| compound | symmetry | case | functional | remark | result |
|---|---|---|---|---|---|
| gas-phase reaction ZrCl(OiPr)3 → Zr(OiPr)3 + Cl | - | - | a collision-limit estimate on PBE0-D3(BJ) | not checked against measurements | log10 of an upper bound on the high-pressure rate constant in s⁻¹ (200 °C) -37.5; log10 of an upper bound on the high-pressure rate constant in s⁻¹ (300 °C) -27.8; log10 of an upper bound on the high-pressure rate constant in s⁻¹ (400 °C) -21.0 |
| reaction Ru(CH3)Cp(CO)2* + O* → Ru(CH3)(CO)2* + cyclo[CH(O)CHCHCHCH]* on Ru(0001) | - | - | optB88-vdW//rev-vdW-DF2 | the same calculation in rev-vdW-DF2 missed its lab check; only an estimate, as no saddle converged | activation barrier from the separately adsorbed reactants 1.89 eV |
| 4H-silicon carbide | - | Co interstitial defect (Coᵢ), in the lowest form on its migration path | PBEsol | not checked against measurements | relaxation volume (charge 0) 8.3 Å³ |
| AgAlLi₂ | F-43m | r2SCAN structure | r2SCAN + Boltzmann transport with a constant relaxation time | this method missed its lab check on Hall coefficients for a constant mean free path | ordinary weak-field Hall coefficient at 295 K (negative if electron-like) 0.738 ×10⁻¹⁰ m³/C |
| amorphous InGaZnO₄ quenched at 3 K/ps | - | O atom (bonded to 3 In; 3.56 Å from the defect) at interstitial H (charge -1; as a hydroxyl; nearest metals In at 2.3 Å, Ga at 2.5 Å, In at 2.5 Å, Ga at 2.8 Å and Zn at 3.0 Å) | r²SCAN | not checked against measurements; a learned potential made the glass; metals trap two of the electrons, and in HSE06 such forms are almost never as stable as charge +1; without the cell's charged background, about 0.2 eV higher per unit of positive charge; with the core hole its sign may differ | initial-state O 1s binding-energy shift (relative to its element's mean in the defect-free film) -0.54 eV; initial-state O 1s binding-energy shift (relative to the same atom without the defect) 0.02 eV |
| oxidation of the Ge–Si bond in the SiGe cluster model Ge(SiH₃)(OH)₂-SiH₃ by H₂SO₅ in aqueous solution | - | 3 further explicit waters, etchant at 1 mol/L, its parts already together, multistep oxidation | ωB97M-V/SMD//B3LYP-D4 | this method missed its lab check | electronic energy of the reactant complex relative to the separated reactants -56.1 kJ/mol; electronic energy of the first transition state relative to the separated reactants (Ge-O forms and H transfer) -6.3 kJ/mol; electronic energy of the intermediate relative to the separated reactants (adduct) -36.1 kJ/mol; electronic energy of the second transition state relative to the separated reactants (Si-O forms, Ge-Si breaks, O-O breaks and H transfer) 40.9 kJ/mol; electronic energy of the product complex relative to the separated reactants -523.8 kJ/mol |
| CH2CHOH adsorbed on Mo(110) | - | - | r2SCAN+rVV10//rev-vdW-DF2 | the same calculation in rev-vdW-DF2 missed its lab check on binding energies | harmonic free energy of adsorption at 10 Pa (200 °C) -0.79 eV; harmonic free energy of adsorption at 10 Pa (300 °C) -0.51 eV; harmonic free energy of adsorption at 10 Pa (400 °C) -0.23 eV |
| aluminum nitride | P6₃mc | cleavage fracture on a (10-10) plane decorated with Be_Al substitutional defects, wurtzite structure, 1.62 Be per nm² or 1 per 4 primitive cells of the plane, neutral cell, cut between atomic planes 1.79 Å apart, with Al and N outermost on both sides, with Be on the relaxed surface after cleaving | r²SCAN | - | Bader charge of Be 1.70 e; shortest Be-N distance 1.68 Å; height of Be above the outermost host atom -0.41 Å; magnetic moment of Be 0.00 μB |
| Cd₇Sc | Cmcm | r2SCAN structure, axes a < c < b | PBEsol | - | ballistic conductance per area (across the (001) plane) 0.429 ×10¹⁵ S/m²; ballistic conductance per area (across the (100) plane) 0.433 ×10¹⁵ S/m²; ballistic conductance per area (across the (010) plane) 0.447 ×10¹⁵ S/m²; ballistic conductance per area (across the (110) plane) 0.442 ×10¹⁵ S/m²; ballistic conductance per area (across the (101) plane) 0.431 ×10¹⁵ S/m²; ballistic conductance per area (across the (011) plane) 0.456 ×10¹⁵ S/m² |
| 1T-hafnium disulfide | P-3m1 | Ru replacing Hf (RuHf), with the pure elements as reservoirs | r2SCAN+rVV10 with HSE06 band edges | not checked against measurements | formation energy with Fermi level in mid gap 5.01 eV; most stable charge with Fermi level in mid gap -1 e |
| HBr adsorbed on the hydroxylated monoclinic ZrO₂ (-111) surface (4.5 bridging OH/nm²) | - | coverage 0.75 per nm², intact | r2SCAN+rVV10 | at best metastable, as a reacted form is lower in r2SCAN+rVV10 | net Bader charge on the adsorbate 0.03 e; vacuum level shift on adsorption -0.19 eV |
| two-atom system of uncharged F and Rb in free space | - | lowest electronic state found, spin-unrestricted | scalar-relativistic r2SCAN | - | expectation value of S² (0.45 Å apart) 0.00; expectation value of S² (0.5 Å apart) 0.00; expectation value of S² (0.6 Å apart) 0.00; expectation value of S² (0.7 Å apart) 0.00; expectation value of S² (0.8 Å apart) 0.00; expectation value of S² (0.9 Å apart) 0.00 |
| two-atom system of uncharged Mn and Br in free space | - | lowest electronic state found, spin-unrestricted | scalar-relativistic r2SCAN | - | expectation value of S² (0.25 Å apart) 2.01; expectation value of S² (0.3 Å apart) 2.01; expectation value of S² (0.35 Å apart) 2.00; expectation value of S² (0.4 Å apart) 2.01; expectation value of S² (0.45 Å apart) 2.01; expectation value of S² (0.5 Å apart) 2.04 |
| amorphous HfO2 with 6.7 OH per nm² | - | reaction OH* + toluidine → C7H8N* + H2O (toluidine = p-toluidine), 1.19 nm² cell | r2SCAN+rVV10 | one patch of a glass that a learned potential made | length of the new Hf-N bond in the product 2.13 Å |
| gaseous Si(SH)2 | - | name: bis(sulfanyl)silicon | binary-encounter-Bethe (BEB) theory on Hartree-Fock orbitals with an ωB97M-V threshold | not checked against measurements | peak total electron-impact ionization cross section 11.4 Å²; electron energy at the peak of the ionization cross section 58 eV |
| amorphous multicomponent oxide with In, Ga and Zn cations in a mole ratio of 2:1:3 | - | O atom (bonded to 1 In, 1 Ga and 1 Zn; 3.99 Å from the defect) at an O vacancy holding two H (charge 0; as two H on metals; the missing O was bonded to 1 In and 2 Zn; nearest metals Zn at 2.2 Å, In at 2.2 Å, Zn at 2.4 Å, In at 2.9 Å and Zn at 3.2 Å) | r²SCAN | such values missed their lab check; a learned potential made the glass | quadrupole coupling C_Q of ¹⁷O -2.51 MHz; field-gradient asymmetry η 0.63 |